First-principles data

KLiTe (P6₃/mmc, No. 194) / PBEsol / density ρ 3.177 g/cm3 / mean distance to the closest neighbouring atom 3.021 Å / a-axis length 4.733 Å / c lattice constant 9.356 Å / avg. NN distance at the Li site (3 neighbors) 2.733 Å
PdNiAuIn (Pmmm, No. 47), -2% (001) biaxial strain / AM05 / cell volume per atom 15.0 Å³ per atom
CsScBiH (P3m1, No. 156) / PBEsol / C33 19.53 GPa / C44 8.87 GPa / Poisson's ratio (Voigt–Reuss–Hill average) 0.338 / polycrystalline longitudinal elastic wave velocity v_l 2.420 km/s / speed of sound (shear waves, polycrystal) 1.197 km/s / Debye temperature from elastic constants 124.2 K
Mg₂YAs₂ (P3̄m1, No. 164) / PET-OMat-S (machine-learned potential) / formation energy from the elements -0.85 eV per atom